DFT results

* AuCuK2Cl6 (I4/mmm, tetragonal): r2SCAN (remark: doubtful: two programs disagree under PBEsol) onset of strong absorption (10 per μm) 0.424 eV, refractive index at 589 nm 1.063, extinction coefficient at 589 nm 0.961
* Pb2YNbO6 (C2/m), on the lattice of Pb2LaNbO6: PBEsol onset of strong absorption (10 per μm) 3.259 eV, reflectance at 589 nm 22.81 %, refractive index at 589 nm 2.829, extinction coefficient at 589 nm 0.000, refractive index at 193 nm 1.929, extinction coefficient at 193 nm 1.611
* ordered Cd0.75Zn0.25S (R-3m, rhombohedral): HSE06 onset of strong absorption (10 per μm) 3.383 eV, reflectance at 589 nm 24.00 %, refractive index at 589 nm 2.921, extinction coefficient at 589 nm 0.008, refractive index at 193 nm 1.663, extinction coefficient at 193 nm 2.158
* 2H-WSe2 (P63/mmc), +3.38% shear strain between [1-100] and [11-20]: DD-RSH-CAM onset of strong absorption (10 per μm) 2.095 eV, reflectance at 589 nm 38.70 %, refractive index at 589 nm 4.232, extinction coefficient at 589 nm 0.492, refractive index at 193 nm 2.286, extinction coefficient at 193 nm 2.683; vs experimental value: unstrained WSe2 (P63/mmc): refractive index 4.5
* Al3BNP3 (Cm, monoclinic), -2% biaxial strain parallel to (010): mBEEF onset of strong absorption (10 per μm) 3.089 eV, reflectance at 589 nm 26.97 %, refractive index at 589 nm 3.157, extinction coefficient at 589 nm 0.102, refractive index at 193 nm 2.221, extinction coefficient at 193 nm 2.748
* KCuC2 (P4/mmm): HSE06 onset of strong absorption (10 per μm) 3.478 eV, reflectance at 589 nm 9.006 %, refractive index at 589 nm 1.857, extinction coefficient at 589 nm 0.000, refractive index at 193 nm 1.297, extinction coefficient at 193 nm 0.494
* GaNaTe2 (P-4m2, tetragonal), +1% biaxial strain parallel to (001): HSE06 onset of strong absorption (10 per μm) 2.984 eV, reflectance at 589 nm 20.55 %, refractive index at 589 nm 2.641, extinction coefficient at 589 nm 0.198, refractive index at 193 nm 2.100, extinction coefficient at 193 nm 1.930
* SrCu2GeS4 (I-42m), on the lattice of CaCu2GeS4: RS-DDH onset of strong absorption (10 per μm) 3.191 eV, reflectance at 589 nm 21.02 %, refractive index at 589 nm 2.693, extinction coefficient at 589 nm 0.000, refractive index at 193 nm 2.316, extinction coefficient at 193 nm 1.270